Simulation summary

Task: estimate the hybrid DFT (HSE06) result for the O-site F dopant in a-InGaZnO$_{4}$ (O site with Zn–O = 1.96 Å and In–O = 2.03, 2.08 Å before defect formation) (remark: a learned potential made the glass; not checked against measurements; one site in one model).
Answer: Fermi level, counted upwards from the conduction band minimum, at which the ion takes two electrons and parts into a neutral O vacancy and a distant ion (charge +1) 0.24 eV

Task: estimate the LAK on r2SCAN geometries result for a Zn atom (bonded to 4 O; 3.75 Å from the defect) at interstitial H (charge -1; as H on metal; nearest metals In at 1.8 Å, In at 2.0 Å, Ga at 3.2 Å, Zn at 3.3 Å and Ga at 3.5 Å) in amorphous multicomponent oxide with In, Ga and Zn cations in a mole ratio of 3:1:1 (remark: such values missed their lab check; a learned potential made the glass; usually not the lowest form at this charge).
Answer: quadrupole coupling C_Q of ⁶⁷Zn 29.9 MHz

Task: estimate the ωB97M-V//ωB97X-D3(BJ) result for the gas-phase dissociative ionization e⁻ + YCl3(NMe3) → YCl3 + NMe3⁺ + 2 e⁻ (remark: not checked against measurements).
Answer: thermochemical threshold energy at 0 K 9.47 eV

Q: What does binary-encounter-Bethe (BEB) theory on G0W0 levels//ωB97X-D3(BJ) give for gaseous [AlMe2Cl]2 (name: chlorodimethylaluminium dimer) (remark: not checked against measurements)?
A: The electron-impact ionization rate coefficient (Maxwellian electrons, kT = 2 eV) is 4.9e-16 m³/s, the electron-impact ionization rate coefficient (Maxwellian electrons, kT = 3 eV) is 4.7e-15 m³/s, the electron-impact ionization rate coefficient (Maxwellian electrons, kT = 5 eV) is 3.3e-14 m³/s and the electron-impact ionization rate coefficient (Maxwellian electrons, kT = 10 eV) is 1.8e-13 m³/s.

Task: estimate the rev-vdW-DF2 result for the reaction Rh(C2H4)2(acac)* → Rh(C2H4)(acac)* + C2H4* on Rh(211) precovered with 7.9 NH per nm² (1.78 nm² cell, acac: acetylacetonate) (remark: a lower path, on which other bonds change too, may exist).
Answer: Rh-C distance in the transition state (breaking bond) 3.09 Å, magnitude of the transition state's imaginary frequency (rigid slab) 81 cm-1, net Bader charge on the adsorbate in the transition state -0.20 e and zero-point correction to the forward barrier -0.09 eV

Task: estimate the r2SCAN-D4/SMD//B3LYP-D4 result for the breaking of the Sc-N bond in a cluster model of ScN, Sc(OH)F(H$_{2}$O)-NHSc(OH)$_{2}$(H$_{2}$O), on reaction with F⁻ in the aqueous phase (pathway with the entering group first bound to the metal, at 1 M etchant with 3 more explicit waters) (remark: this method missed its lab check; the metal has fewer neighbors than in many solids, so may react far more easily than its film; the metal may hold too few waters; ωB97M-V's barriers on metals are below measured ones; forms with a further bridge, which can be much lower, were left out).
Answer: Gibbs energy barrier at 25 °C (largest rise from the reactants or any minimum reached first) 45.4 kJ/mol and log10 of the Eyring rate per bond in s⁻¹ (25 °C, 1 mol/L of etchant) 4.8

Q: What does RPBE//r2SCAN+rVV10 give for the etch step (*Si)2(*SiCl)SiCl + CF3(g) → (*Si)2SiCl(CF3) + *SiCl• (CF3• breaking the Si-Si dimer bond) on Si(100)-(2×1), with one Cl on each dimer atom (1.18 nm² cell) (remark: not checked against measurements)?
A: The adsorption energy before reaction (negative if bound) is 0.09 eV and the reaction energy (from the separated reactants to the product) is 0.85 eV.

Task: estimate the hybrid DFT (HSE06) result for Au at an interstitial site in periclase (magnesia) (in the lowest-energy configuration along its migration path) (remark: not checked against measurements).
Answer: relaxation volume (charge +1, Fermi level at the valence band top) 34.8 Å³ and relaxation volume (charge +1, Fermi level at the conduction band bottom) 45.2 Å³

Task: estimate the PBEsol + Kubo-Greenwood result for randomly distributed Ti_Mo substitutional defects in Mo (molybdenum) (space group #229) (25.0 defects per 100 lattice sites, static lattice, directionally averaged).
Answer: residual resistivity 20.7 μΩ cm and residual resistivity per defect concentration 0.83 μΩ cm per % of sites

Task: estimate the optB88-vdW//rev-vdW-DF2 result for the dissociation of adsorbed CH$_{3}$CH$_{2}$CH$_{2}$ into adsorbed CH$_{3}$CHCH$_{2}$ and H on the Hf/N-terminated HfN(100) surface (remark: the same calculation in rev-vdW-DF2 missed its lab check).
Answer: activation barrier from the adsorbed reactant 0.98 eV

Q: What does harmonic transition-state theory on optB88-vdW//rev-vdW-DF2 give for the reaction HMe-amd* → Me-amd* + H* on Al-terminated Ni2Al3(10-11) (HMe-amd: N,N'-dimethylacetamidine, Me-amd: N,N'-dimethylacetamidinate) (remark: the same calculation in rev-vdW-DF2 missed its lab check on barriers)?
A: The log10 of the forward rate constant in s⁻¹ (200 °C) is 4.1, the log10 of the forward rate constant in s⁻¹ (300 °C) is 5.8, the log10 of the forward rate constant in s⁻¹ (400 °C) is 7.1, the log10 of the backward rate constant in s⁻¹ (300 °C, per site at unit coverages) is -2.2 and the log10 of the reaction probability per collision from the gas (300 °C) is 0.0.

Task: estimate the r2SCAN+rVV10 result for one N2 molecule in vitreous Y$_{2}$O$_{3}$ (transition-state structure in one cell's limiting constriction, whose centre lies 1.82 Å from the nearest atom of the undistorted network, shortest contact 2.18 Å from guest N to host O) (remark: a learned potential made the glass; bonds of the glass change; the gas is partly an ion, which semilocal DFT favours; a lower path may be missing).
Answer: Bader charge of the molecule -0.35 e, bond length in the molecule 1.129 Å, largest displacement of an atom of the glass 0.69 Å and strain energy of the glass 1.51 eV

Task: estimate the r2SCAN+rVV10 result for a single Cr adatom at a densely packed step edge of Ag(100) (remark: this method missed its lab check on metal adatoms).
Answer: adsorption energy at the step's foot, from the free atom (negative if bound) -2.470 eV

Q: What does HSE06 ΔSCF on r2SCAN+rVV10 geometries give for an O atom (bonded to C; accepting an H bond from O) of intact adsorbed acetylacetone (enol) on hydroxylated wurtzite ZnO(0001) with a bridging OH density of 5.6 × 10¹⁴ cm⁻² (areal coverage of 0.92 per square nanometer) (remark: the slab has an unscreened polarization field; the slab's own field lowers the top's lines by roughly 0.2 eV against the substrate's; at best metastable, as a reacted form is lower; a bond of the surface opens)?
A: The core-level O 1s binding energy (from the vacuum level of the adsorbate-free surface, calibrated to one measured line) is 534.56 eV and the core-level O 1s binding-energy shift (relative to the substrate's own line) is 1.44 eV.

Task: estimate the r2SCAN on HSE06 geometries result for an O–Si defect pair (O$_\text{P}$–Si$_\text{In}$) in ZB indium(III) phosphide (charge +1, spin 1/2, about Cs symmetry, nucleus: In with 4 P at 2.55 to 2.57 Å, 4.16 Å from the atom with the most spin, mean of 2 alike) (remark: this charge is never the stable one).
Answer: net spin on the atom (in its Voronoi cell) 0.013 electrons

Q: What does DFT (r2SCAN) give for an Ag atom occupying a Hf lattice site in ordered Hf$_{0.5}$Zr$_{0.5}$O$_{2}$ (space group #65) (remark: the spin is unsure)?
A: The unpaired electrons (charge +1) is 0.0, the unpaired electrons (charge 0) is 1, the unpaired electrons (charge -2) is 1, the unpaired electrons (charge -3) is 0.0, the local moment on the Ag atom (charge 0, in its PAW sphere) is 0.31 μB and the local moment on the Ag atom (charge -2, in its PAW sphere) is 0.50 μB.

Task: estimate the HSE06-D3(BJ)//r2SCAN+rVV10 result for the reaction Ge-H* + ZrCp(NMe2)3 → Ge-Zr(C5H5)(NMe2)2* + HNMe2 (ligand exchange on a hydrogen-ended surface) on Ge(100)-(2×1):H, one H per surface dimer atom (1.28 nm² supercell) (remark: not checked against measurements; a lower path may exist).
Answer: activation barrier (from the adsorbed state) 0.26 eV, transition-state energy (relative to the separated reactants) -0.57 eV, reverse barrier (from the adsorbed products) 0.81 eV and overall barrier (largest rise from any state to a later one, desorption included) 0.44 eV

Q: What does HSE06 on r2SCAN geometries give for P_C at the C core of the basal-plane 30° Shockley partial dislocation in SiC (carborundum) (space group #186) (4H polytype, Burgers vector 1/3⟨1-100⟩, line along ⟨11-20⟩, glide plane (0001), core structure: glide set, with its core atoms paired along the line, one defect per 12.3 Å of line) (remark: the same calculation in r2SCAN missed its lab check in Si)?
A: The binding energy to the dislocation (positive if they attract, charge +1) is 1.29 eV.

Q: What does rev-vdW-DF2 give for the band of the symmetric Ir-Si stretch of SiH bonded to three Ir (one mode per cell) at the reacting site after the step SiH3* → SiH2* + H* (earlier: SiH4 dissociates at its bond to H) on adsorbate-free Ir(111) (1.0 nm² surface cell) (remark: not checked against measurements; one H had left the Si atom beforehand, which the equation doesn't show; the product may have lower forms)?
A: The infrared intensity (per cell, field normal to the surface) is 5.6 km/mol.

Task: estimate the HSE06-D3(BJ)//r2SCAN+rVV10 result for the reaction O-H* + O-TaCl4* → (O)2TaCl3* + HCl (later ligand exchange; following O-H* + TaCl5 → O-TaCl4* + HCl; the grafted Ta is bonded to one O of the surface; one surface proton has also moved) on amorphous Ta$_{2}$O$_{5}$ surface bearing 4.7 OH groups per nm² (1.27 nm² supercell) (remark: r2SCAN+rVV10 missed its lab check on barriers; may be largely strain; one patch of a glass that a learned potential made).
Answer: activation barrier 0.86 eV and reverse barrier (from the adsorbed products) 0.22 eV

Q: What does LAK on r2SCAN geometries give for a Zn atom (bonded to 5 O; 2.76 Å from the defect) at interstitial H (charge -1; as a hydroxyl; nearest metals In at 2.5 Å, Zn at 2.6 Å, In at 2.7 Å, In at 2.7 Å and Zn at 2.8 Å) in amorphous In-Ga-Zn oxide (In:Ga:Zn = 1:2:1) (remark: such values missed their lab check; a learned potential made the glass; it may ionize in a larger cell; metals trap two of the electrons, and in HSE06 such forms are almost never as stable as charge +1; includes a lasting rearrangement of the glass)?
A: The quadrupole coupling C_Q of ⁶⁷Zn is 28.0 MHz.

Q: What does HSE06 (partly with r2SCAN force constants) + T-matrix and Boltzmann transport give for As on N's site in beta-Si3N4 (space group P63/m) (6h N site, charge -2, As relaxed off the site, no free-carrier scattering, 1e20 defects/cm³, averaged over directions) (remark: the same calculation in r2SCAN missed its lab check on dopants that give free carriers; the defect's scattering is probably a little low; may not be converged in the phonon mesh; this method makes the pure crystal's conductivity far too high)?
A: The lattice thermal conductivity at 300 K (with only the defect's force-constant change) is 87.6 W/(m K).

Task: estimate the DFT (r2SCAN) result for Cl at the W Σ3 (111) symmetric tilt GB with [1$\bar{1}$0] tilt axis (bcc) (one impurity atom per 0.70 nm²) (remark: this method missed its lab check).
Answer: segregation energy from a substitutional site in bulk W (negative if bound) (most stable site) -2.49 eV

Q: What does HSE06 (relaxed in HSE06) give for F on O's site in amorphous Ga-Zn oxide (Ga:Zn = 5:1) (at an O site originally bonded to Ga at 1.90 Å, Ga at 1.92 Å, Zn at 2.01 Å, Zn at 2.12 Å, Fermi level at the conduction band minimum, against ½F2 and ½O2) (remark: a learned potential made the glass; not checked against measurements; one site in one model; includes a lasting rearrangement of the glass)?
A: The formation energy (charge +1) is -0.36 eV.